Calculated properties

compound	symmetry	system	method	result
BaAg2SiSe2Te2	C2	(100) surface, 3.7 Å film	DFT-HSE06	calculated bandgap 2.5 eV
M-type GdTaO4	No. 15	hafnium at the gadolinium position, 1-in-4 replacement	TASK	cell spin magnetic moment 22 μB; max. atomic spin moment m_s 6.751 μB